First-principles data

When monoclinic Nb3AsP2 [Cm, #8] (ordered Cm structure with 50% unlike-atom pairs) is calculated with PBEsol, the energy per atom referenced to the Cm-ordered phase with 42% unlike pairs is -0.736 meV/atom. When In3AlSb4 [Cm] (Cm order with 33% unlike pairs) is calculated with PBE0 (remark: doubtful: it includes the strain energy of another functional's geometry), the energy per atom referenced to the Cm-ordered phase with 42% unlike pairs is 0.797 meV/atom.